First-principles data

Crystal & Case & Theory & Remark & Result \\
\hline
thermal ALD of TiAl on Al-terminated γ-TiAl(110) from Ti(N(CH3)2)3Cp, then Al(CH3CH(CH2)CH3)3 & doses: 10 Pa for 2 s then 100 Pa for 10 s, with 5 s purges & a mean-field microkinetic model on rev-vdW-DF2 (worse than guessing on published processes) & this model missed its lab check; the model has no sink for the precursor's carbon, so any that stays limits growth; saturation is unsure, as dense layers rebuild the surface; the cycles deposit an excess of the co-reactant's metal; the co-reactant alone keeps depositing its own metal & net Al loading per cycle at T = 200 °C 2.4 atoms/nm²; net Ti loading per cycle at T = 200 °C 0.074 atoms/nm² \\
single Ta vacancy in amorphous Ta$_4$N$_5$ & mean over sites & PBEsol on r²SCAN geometries & not checked against measurements; a learned potential made the glass; sites were chosen for an easy hop of the host's atom & barrier for a nearby tantalum atom to jump into the vacant site 0.95 eV \\
gas-phase reaction SiF(CH3)3 → SiF(CH2)(CH3) + CH4 & - & ωB97M-V//PBE0-D3(BJ) & not checked against measurements & heat of reaction, ΔH, at 298 K 238.6 kJ/mol \\
4H-SiC & gadolinium at the carbon position (GdC), on the 2a site with 4 Si neighbours at a mean 1.89 Å & r²SCAN with HSE06 band edges & a charge may not be stable; the host's gap may be too narrow; this method missed its lab check; 4f levels left out & trap level E$_t$ − E$_v$ (+/0) 2.59 eV; trap depth E$_c$ − E$_t$ (+/0) 0.55 eV; trap level E$_t$ − E$_v$ (0/-) 2.61 eV; trap depth E$_c$ − E$_t$ (0/-) 0.52 eV \\
diamond-structure Ge (Fd-3m) in which P replaces 0.781% of the atoms (N_P = 3.4×10²⁰ cm⁻³) & periodic array of neutral dopants, at the undoped r2SCAN lattice, no spin-orbit coupling, conduction band edge taken at L & LAK on r²SCAN geometries & not checked against measurements & shift of the lowest split CBM level upon doping -0.234 eV; fraction of conduction-band-edge spectral weight in the lowest of the split levels 14 %; doping-induced shift of the second-lowest level of the split conduction band edge -0.036 eV; unfolding weight of the second CBM sublevel in order of increasing energy 73 %; energy change from undoped to doped crystal for the third-lowest sublevel of the conduction band minimum 0.010 eV; spectral weight of the third-lowest level into which the conduction band edge splits 8 % \\
amorphous In-Zn oxide (In:Zn = 1:2) & Zn atom (with a share of the trapped electrons; neighbours O at 1.99, 2.06 and 2.18 Å; nearest metal Zn at 2.65 Å; 3.79 Å from the defect) at interstitial H (charge -1; as a hydroxyl; nearest metals Zn at 2.4 Å, In at 2.4 Å, In at 2.8 Å, Zn at 3.0 Å and In at 3.0 Å) & LAK ΔSCF on r²SCAN geometries & not checked against measurements; a learned potential made the glass; it may ionize in a larger cell; metals trap two of the electrons, and in HSE06 such forms are almost never as stable as charge +1; without the cell's charged background, about 0.2 eV higher per unit of positive charge & Zn 2p core-level shift (CLS) from the mean Zn binding energy in the pristine film 0.46 eV \\
clean TiN(100) & reaction Ru(tmm)(CO)3 → Ru(tmm)(CO)2* + CO* (Ru(tmm)(CO)3 = tricarbonyl(trimethylenemethane)ruthenium) at a full inhibitor layer of 1-hexyne (bound by BuCCH → C6H9* + ½ H2; 5.6 per nm²), 1.78 nm² cell, gas at 10 Pa & transition-state theory on optB88-vdW//r²SCAN+rVV10 & not checked against measurements; a higher saddle may lie on the way; a spectator ligand has slipped on or left its metal; an unconfirmed saddle; the inhibitors move aside, over an unknown barrier; with estimated vibrations & common logarithm of the rate coefficient for the reverse process (per second) at 250 °C 3.1 \\
Pca2_1 HfO$_2$ (101) slab in vacuum (7 cation layers) & polar axis c, bare & r²SCAN+rVV10 & not checked against measurements; it may have no barrier to the lower form; only metastable & vacuum level on the side the polarization points toward minus that on the opposite side -2.31 eV \\
iPrOH adsorbed on dried amorphous SiO2, with strained, exposed Si and 1.4 free OH per nm² & coverage 0.69 per nm², reacted: split into C3H7O (on Si) and H (on O), 1 O-H bond opened & RPBE-D3//r²SCAN+rVV10 & the same calculation in r2SCAN+rVV10 missed its lab check; one small patch, and a learned potential made the glass; the surface is metastable, as it has a lower form; other products may be lower & reactive adsorption energy from the gas (negative if exothermic) -2.21 eV \\
H-terminated Ge(110) (one H per surface Ge atom) & etch step (*Ge)(*GeH)2GeH + HCl(g) → (*Ge)(*GeH)GeHCl + *GeH2 (HCl breaking the Ge-Ge chain bond), 1.36 nm² cell & rev-vdW-DF2//r²SCAN+rVV10 & not checked against measurements & ΔE$_{ads}$ prior to reaction (< 0 when bound) -0.15 eV; reaction energy from separated reactants to product 0.42 eV \\
(110)-oriented IrAl with Al(N(CH$_3$)$_2$)2Cp adsorbed on its Al/Ir-terminated surface & - & r²SCAN+rVV10//rev-vdW-DF2 & the same calculation in rev-vdW-DF2 missed its lab check on binding energies & harmonic free energy of adsorption at 10 Pa and 200 °C -2.51 eV; harmonic free energy of adsorption at 10 Pa and 300 °C -2.15 eV; harmonic free energy of adsorption at 10 Pa and 400 °C -1.80 eV \\
gas-phase reaction SiMe(OMe)3 → SiHMe(OMe)2 + HCHO & - & ωB97M(2)//PBE0-D3(BJ) & not checked against measurements & H$_{TS}$ − H$_{reactants}$ at 298 K, single step 305.8 kJ/mol \\